DFT results

compound; system; theory; remark; result
a-SiC:H (42 at.% H, Si40C44H60); reaction Si-C + H2O → Si-OH + H-C of one molecule with one Si-C bond, at one 1.88 Å bond picked as typical, with the attacked Si bonded to 4 C, and the leaving C to 2 H and 2 Si at angles of 107°, 108° and 111° to the bond, before the molecule comes; r2SCAN+rVV10; the glass is a bond-switching model; "Bader charge on the attacked Si atom 2.72 e; Bader charge on the leaving C atom -1.46 e"
amorphous hydrogenated silicon nitride (SiN:H) with 20 atomic percent hydrogen (simulation cell Si44N62H26); reaction Si-N + H2S → Si-SH + H-N of one molecule with one Si-N bond, at one 1.75 Å bond picked as typical, with the attacked Si bonded to 4 N, and the leaving N to 3 Si at angles of 112° and 124° to the bond, before the molecule comes; r2SCAN+rVV10; the glass is a bond-switching model; "Bader charge on the attacked Si atom 3.09 e; Bader charge on the leaving N atom -2.28 e"
organosilicate glass (SiCOH) in porous form (methyl:Si = 2:3, cell formula Si27C18O45H54); reaction Si-O + NH3 → Si-NH2 + H-O of one molecule with one Si-O bond, at one 1.64 Å bond picked for a low transition state, with the attacked Si bonded to 3 O and 1 C, and the leaving O to 2 Si at an angle of 131° to the bond, before the molecule comes; r2SCAN+rVV10; the glass is a bond-switching model; "Bader charge on the attacked Si atom 3.15 e; Bader charge on the leaving O atom -1.64 e"
a-SiOCN (11 at.% H, Si40O40N18C10H14 supercell); reaction Si-O + H2 → Si-H + H-O of one molecule with one Si-O bond, at one 1.68 Å bond picked for a low transition state, with the attacked Si bonded to 2 O, 1 N and 1 C, and the leaving O to 2 Si at an angle of 153° to the bond, at the transition state; r2SCAN+rVV10; the glass is a bond-switching model; "Bader charge on the attacked Si atom 2.96 e; Bader charge on the leaving O atom -1.50 e; QTAIM charge of the molecule's attacking H atom -0.54 e; q_Bader(transferred H) 0.46 e"
amorphous phase of Si4O5N2; reaction Si-O + NH3 → Si-NH2 + H-O of one molecule with one Si-O bond, at one 1.61 Å bond picked as typical, with the attacked Si bonded to 3 O and 1 N, and the leaving O to 2 Si at an angle of 149° to the bond, with the molecule beside it, before it reacts; r2SCAN+rVV10; a learned potential made the glass; "Bader charge on the attacked Si atom 3.24 e; Bader charge on the leaving O atom -1.64 e; net atomic charge of the molecule's N from Bader analysis -1.22 e; q_Bader(transferred H) 0.40 e"
hydrogenated amorphous SiCN with 21 atomic percent hydrogen (simulated as Si46N32C26H28); reaction Si-C + H2O → Si-OH + H-C of one molecule with one Si-C bond, at one 1.92 Å bond picked for a low transition state, with the attacked Si bonded to 1 H, 1 N and 2 C, and the leaving C to 1 H and 3 Si at angles of 97°, 112° and 133° to the bond, at the transition state; r2SCAN+rVV10; "the glass is a bond-switching model; other bonds change too"; "Bader charge on the attacked Si atom 2.94 e; Bader charge on the leaving C atom -1.96 e; net atomic charge of the molecule's O from Bader analysis -1.48 e; q_Bader(transferred H) 0.64 e"
fluorinated silica glass (SiOF) at 7 at.% F (simulated as Si36F8O68); reaction Si-O + HF → Si-F + H-O of one molecule with one Si-O bond, at one 1.63 Å bond picked for a low transition state, with the attacked Si bonded to 4 O, and the leaving O to 2 Si at an angle of 132° to the bond, with the molecule beside it, before it reacts; r2SCAN+rVV10; the glass is a bond-switching model; "Bader charge on the attacked Si atom 3.28 e; Bader charge on the leaving O atom -1.62 e; net atomic charge of the molecule's F from Bader analysis -0.79 e; q_Bader(transferred H) 0.78 e"
amorphous phase of Si3N4; reaction Si-N + H2 → Si-H + H-N of one molecule with one Si-N bond, at one 1.74 Å bond picked as typical, with the attacked Si bonded to 4 N, and the leaving N to 3 Si at angles of 109° and 130° to the bond, before the molecule comes; r2SCAN+rVV10; a learned potential made the glass; "Bader charge on the attacked Si atom 3.10 e; Bader charge on the leaving N atom -2.32 e"
hydrogenated amorphous SiCN with 39 atomic percent hydrogen (simulated as Si36N22C28H54); reaction Si-CH3 + NH3 → Si-NH2 + CH4 of one molecule with one Si-CH3 bond, at one 1.87 Å bond picked as typical, with the attacked Si bonded to 2 N and 2 C, and the leaving C to 3 H and 1 Si at angles of 110°, 111° and 113° to the bond, with the molecule beside it, before it reacts; r2SCAN+rVV10; the glass is a bond-switching model; "Bader charge on the attacked Si atom 2.94 e; Bader charge on the leaving C atom -0.72 e; net atomic charge of the molecule's N from Bader analysis -1.18 e; q_Bader(transferred H) 0.39 e"
amorphous phase of La2Si2O7; reaction Si-O + H2O → Si-OH + H-O of one molecule with one Si-O bond, at one 1.61 Å bond picked for a low transition state, with the attacked Si bonded to 4 O, and the leaving O to 1 Si and 2 La at angles of 115° and 144° to the bond, before the molecule comes; r2SCAN+rVV10; a learned potential made the glass; "Bader charge on the attacked Si atom 3.21 e; Bader charge on the leaving O atom -1.55 e"
carbon-doped oxide (SiCOH) with one CH3 for every three Si (amorphous Si30C10O55H30 model); reaction Si-CH3 + H2 → Si-H + CH4 of one molecule with one Si-CH3 bond, at one 1.83 Å bond picked for a low transition state, with the attacked Si bonded to 3 O and 1 C, and the leaving C to 3 H and 1 Si at angles of 107°, 112° and 113° to the bond, in the product; r2SCAN+rVV10; the glass is a bond-switching model; "Bader charge on the attacked Si atom 3.13 e; QTAIM charge of the molecule's attacking H atom -0.66 e"
Si52N56H16 supercell representing Si-rich amorphous SiN:H with 13 at% H; reaction Si-N + H2O → Si-OH + H-N of one molecule with one Si-N bond, at one 1.78 Å bond picked for a low transition state, with the attacked Si bonded to 3 N and 1 Si, and the leaving N to 3 Si at angles of 103° and 113° to the bond, with the molecule beside it, before it reacts; r2SCAN+rVV10; the glass is a bond-switching model; "Bader charge on the attacked Si atom 2.78 e; Bader charge on the leaving N atom -2.28 e; net atomic charge of the molecule's O from Bader analysis -1.31 e; q_Bader(transferred H) 0.64 e"
amorphous Al2SiO5; reaction Si-O + NH3 → Si-NH2 + H-O of one molecule with one Si-O bond, at one 1.57 Å bond picked for a low transition state, with the attacked Si bonded to 4 O, and the leaving O to 1 Si and 1 Al at an angle of 147° to the bond, in the product; r2SCAN+rVV10; "a learned potential made the glass; other bonds change too; the attacked bond doesn't fully break"; "Bader charge on the attacked Si atom 3.22 e; Bader charge on the leaving O atom -1.54 e; net atomic charge of the molecule's N from Bader analysis -1.58 e; q_Bader(transferred H) 0.67 e"
SiOₓ glass (x = 1.5, simulated as Si44O66); reaction Si-Si + NH3 → Si-NH2 + H-Si of one molecule with one Si-Si bond, at one 2.42 Å bond picked for a low transition state, with the attacked Si bonded to 2 O and 2 Si, and the leaving Si to 2 O and 2 Si at angles of 102°, 111° and 117° to the bond, before the molecule comes; r2SCAN+rVV10; the glass is a bond-switching model; "Bader charge on the attacked Si atom 1.64 e; Bader charge on the leaving Si atom 1.68 e"
non-crystalline SiO2 with 1 mol of OH per 6 mol of Si (simulation cell Si36O75H6); reaction Si-O + NH3 → Si-NH2 + H-O of one molecule with one Si-O bond, at one 1.61 Å bond picked as typical, with the attacked Si bonded to 4 O, and the leaving O to 2 Si at an angle of 134° to the bond, with the molecule beside it, before it reacts; r2SCAN+rVV10; the glass is a bond-switching model; "Bader charge on the attacked Si atom 3.27 e; Bader charge on the leaving O atom -1.63 e; net atomic charge of the molecule's N from Bader analysis -1.21 e; q_Bader(transferred H) 0.39 e"
a-SiBCN (8 at.% H, Si28B24N54C8H10 supercell); reaction Si-N + HF → Si-F + H-N of one molecule with one Si-N bond, at one 1.83 Å bond picked for a low product, with the attacked Si bonded to 3 N and 1 C, and the leaving N to 1 B and 2 Si at angles of 97° and 127° to the bond, at the transition state; r2SCAN+rVV10; the glass is a bond-switching model; "Bader charge on the attacked Si atom 2.97 e; Bader charge on the leaving N atom -2.18 e; net atomic charge of the molecule's F from Bader analysis -0.78 e; q_Bader(transferred H) 0.63 e"
PSG with a cation fraction P/(P + Si) of 1/9 (model Si32P4O74); reaction Si-O + HF → Si-F + H-O of one molecule with one Si-O bond, at one 1.63 Å bond picked for a low transition state, with the attacked Si bonded to 4 O, and the leaving O to 2 Si at an angle of 127° to the bond, in the product; r2SCAN+rVV10; the glass is a bond-switching model; "Bader charge on the attacked Si atom 3.28 e; Bader charge on the leaving O atom -1.45 e; net atomic charge of the molecule's F from Bader analysis -0.85 e; q_Bader(transferred H) 0.65 e"
H-free amorphous silicon oxycarbide with 9 at.% C (Si42C10O64 model); reaction Si-C + NH3 → Si-NH2 + H-C of one molecule with one Si-C bond, at one 1.89 Å bond picked as typical, with the attacked Si bonded to 2 O and 2 C, and the leaving C to 4 Si at angles of 84°, 103° and 112° to the bond, in the product; r2SCAN+rVV10; "the glass is a bond-switching model; other bonds change too"; "Bader charge on the attacked Si atom 3.08 e; Bader charge on the leaving C atom -2.02 e; net atomic charge of the molecule's N from Bader analysis -1.76 e; q_Bader(transferred H) 0.07 e"
organosilicate glass (SiCOH) with one methyl group to each Si (modelled as Si22C22O33H66); reaction Si-CH3 + H2 → Si-H + CH4 of one molecule with one Si-CH3 bond, at one 1.86 Å bond picked for a low transition state, with the attacked Si bonded to 2 O and 2 C, and the leaving C to 3 H and 1 Si at angles of 110°, 111° and 112° to the bond, in the product; r2SCAN+rVV10; the glass is a bond-switching model; "Bader charge on the attacked Si atom 3.01 e; QTAIM charge of the molecule's attacking H atom -0.68 e"
amorphous phase of Hf2Si2O5N2; reaction Si-N + NH3 → Si-NH2 + H-N of one molecule with one Si-N bond, at one 1.69 Å bond picked as typical, with the attacked Si bonded to 2 O and 2 N, and the leaving N to 3 Si at angles of 120° and 151° to the bond, before the molecule comes; r2SCAN+rVV10; a learned potential made the glass; "Bader charge on the attacked Si atom 3.16 e; Bader charge on the leaving N atom -2.32 e"
hydrogenated amorphous silicon, with 10% H (modelled as H12Si108); reaction Si-H + H2 → Si-H + H2 of one molecule with one Si-H bond, at one 1.5 Å bond picked as typical, with the attacked Si bonded to H at 1.50, Si at 2.38, Si at 2.39 and Si at 2.41 Å, and the leaving H to 1 Si, with the molecule beside it, before it reacts; r2SCAN+rVV10; a learned potential made the glass; "Bader charge on the attacked Si atom 0.60 e; Bader charge on the leaving H atom -0.64 e; QTAIM charge of the molecule's attacking H atom 0.00 e; q_Bader(transferred H) -0.03 e"
SiOₓ glass (x = 1.75, simulated as Si40O70); reaction Si-O + HF → Si-F + H-O of one molecule with one Si-O bond, at one 1.62 Å bond picked as typical, with the attacked Si bonded to 4 O, and the leaving O to 2 Si at an angle of 135° to the bond, with the molecule beside it, before it reacts; r2SCAN+rVV10; the glass is a bond-switching model; "Bader charge on the attacked Si atom 3.27 e; Bader charge on the leaving O atom -1.62 e; net atomic charge of the molecule's F from Bader analysis -0.80 e; q_Bader(transferred H) 0.76 e"
organosilicate glass (SiCOH) with 25% of its bridges as Si-CH2-Si (Si32C16O48H32 model); reaction Si-C + H2 → Si-H + H-C of one molecule with one Si-C bond, at one 1.87 Å bond picked as typical, with the attacked Si bonded to 1 O and 3 C, and the leaving C to 2 H and 2 Si at angles of 109°, 110° and 116° to the bond, in the product; r2SCAN+rVV10; the glass is a bond-switching model; "Bader charge on the attacked Si atom 2.90 e; Bader charge on the leaving C atom -0.71 e; QTAIM charge of the molecule's attacking H atom -0.69 e; q_Bader(transferred H) -0.03 e"
amorphous phase of Si2N2O; reaction Si-O + HBr → Si-Br + H-O of one molecule with one Si-O bond, at one 1.62 Å bond picked for a low transition state, with the attacked Si bonded to 2 O and 2 N, and the leaving O to 2 Si at an angle of 120° to the bond, with the molecule beside it, before it reacts; r2SCAN+rVV10; a learned potential made the glass; "Bader charge on the attacked Si atom 3.16 e; Bader charge on the leaving O atom -1.63 e; net atomic charge of the molecule's Br from Bader analysis -0.15 e; q_Bader(transferred H) 0.13 e"